First-principles data

MgZnSi2N4 [Pc] was studied in r²SCAN (remark: doubtful: it includes the strain energy of another functional's geometry), where its ΔE_mix vs. Pna21 MgSiN2 and Pna21 ZnSiN2 equals -3.175 meV/atom.